DFT results

We ran PBEsol on Al6P3SbAs2 [#8] (remark: doubtful) and found that its average electron effective mass is 0.32 m_0.
We ran r²SCAN on Cd2Mg2SeTe3 [#156] and found that its average electron effective mass is 0.15 m_0.
We ran LDA on Al4AsP3 [P3m1] and found that its average electron effective mass is 0.33 m_0.
We ran r²SCAN on NaSrTlCl6 [#149] and found that its average electron effective mass is 0.70 m_0.
We ran HSE06 on SiGe9 [#119] and found that its average electron effective mass is 0.13 m_0.
When HgGa2Se2Te2 [#5] is calculated with rMGGAC, the average electron effective mass is 0.22 m_0.
When HgMg3S3Se [#160] is calculated with r²SCAN, the average electron effective mass is 0.21 m_0.
We ran optB86b-vdW on MgAlGaSnAs4 [#82] and found that its average electron effective mass is 0.05 m_0.
We ran r²SCAN+D3(BJ)-ATM on Sr6Ca2N4Se [R3m] and found that its average electron effective mass is 1.34 m_0.
We ran r²SCAN+rVV10 on Ba3Hf2TiO9 [#164] and found that its average electron effective mass is 0.75 m_0.
We ran PBEsol+D3(BJ) on KLiCdS2 [#156] and found that its average electron effective mass is 0.21 m_0.
We ran GFN1-xTB (tight binding) on B3N2P [I-4m2] and found that its average electron effective mass is 1.35 m_0.
When Cu2Al2Te3Se [#5] is calculated with SOGGA, the average electron effective mass is 0.13 m_0.
When BaInAlTe4 [#125] is calculated with r²SCAN+D4, the average electron effective mass is 0.25 m_0.
When Na4BaSb2 [#166] is calculated with AM05, the average electron effective mass is 0.09 m_0.
We ran HSE06 on AgHg2AlS4 [#121] and found that its average electron effective mass is 0.16 m_0.
When K2LiScBr6 [#87] is calculated with PBEsol (remark: doubtful), the average electron effective mass is 2.38 m_0.
When Tl2PdHgF6 [#12] is calculated with PBEsol, the average electron effective mass is 1.33 m_0.
We ran LDA on NaZrPO5 [#15] and found that its average electron effective mass is 1.34 m_0.
When Li5AgH4At2 [C222] is calculated with PBEsol, the average electron effective mass is 0.64 m_0.
When In5As3S2O [#25] is calculated with r²SCAN+D4, the average electron effective mass is 0.10 m_0.
When Y4O4I3Br [#8] is calculated with HSE06+D3(BJ), the average electron effective mass is 1.16 m_0.
We ran PBEsol on Na4Ag2PSb [Amm2] (remark: doubtful) and found that its average electron effective mass is 0.27 m_0.
We ran PBEsol on Ca4PbTeSe4 [#87] and found that its average electron effective mass is 0.43 m_0.